Calculated properties

Crystal, System, Functional, Ag IAO atomic charge [e], Mean intrinsic atomic orbital charge per glycinate ligand [e], max q_IAO(H) [e]
[Ag(C2H4NO2)2]- (solvent: water), "distorted T-shaped, singlet, ligand bound by 2 amine N and 1 carboxyl O; ligand, in any protonation state: glycinate", ωB97M-V/SMD//B3LYP-D4 with no outer waters, 0.64, -0.82, 0.332